1. AuSbO3 (space group C2/m): r2SCAN per cent change in a-axis length for a unit-cell volume change of 1 per cent 0.32, percent change in lattice parameter b per 1% change in volume 0.37, % change in c per 1% change in cell volume 0.47
2. SrZn2O3 (space group Immm), electron carriers: HSE06 + spin-orbit coupling maximum S²σ/τ at room temperature 2.3 ×10¹⁰ W/(m K² s), maximum S²σ/τ at 600 K 6.3 ×10¹⁰ W/(m K² s), maximum S²σ/τ at 900 K 11 ×10¹⁰ W/(m K² s)